At the rev-vdW-DF2 level, the reaction Ru(Me-amd)2(CO)2* → Ru(Me-amd)(CO)2* + Me-amd* on Ru(10-15) precovered with 17.7 Si per nm² (1.69 nm² cell, Me-amd: N,N'-dimethylacetamidinate) (remark: this method missed its lab check on clean surfaces' barriers; the surface itself rearranges; the layer is metastable; DFT didn't follow the whole path; it binds differently on the clean surface; the clean surface's cell may differ in width) shows a change in apparent activation energy relative to the clean surface, both measured from the gas phase of 3.44 eV.
At the optB88-vdW//rev-vdW-DF2 level, the reaction EtCpH* → (EtCp)* + H* on Ni/Si-terminated NiSi(111) precovered with 1.9 (EtCp) per nm² (1.54 nm² cell, EtCpH: 1-ethylcyclopentadiene) (remark: the same calculation in rev-vdW-DF2 missed its lab check on clean surfaces' barriers; the clean surface's cell may differ in width) shows a change in apparent activation energy relative to the clean surface, both measured from the gas phase of 0.07 eV.
According to RPBE//rev-vdW-DF2, the reaction Ir(C2H4)2(Cp)* → Ir(C2H4)(Cp)* + C2H4* on Ir(211) precovered with 7.7 O per nm² (simulation cell of 1.82 nm² in the surface plane) (remark: the clean surface was searched harder than the layer; it binds differently on the clean surface; the clean surface's value is doubtful) has a change in apparent activation energy relative to the clean surface, both measured from the gas phase of 2.61 eV.
According to optB88-vdW//rev-vdW-DF2, N₂O(ads) → NO(ads) + N(ads) on Mo(110) at a (CH₃)₃CN precoverage of 2.9 nm⁻² (simulation cell of 1.75 nm² in the surface plane) (remark: the same calculation in rev-vdW-DF2 missed its lab check on clean surfaces' barriers; the clean surface's cell may differ in width; the clean surface's value is doubtful) has a change in apparent activation energy relative to the clean surface, both measured from the gas phase of 0.04 eV.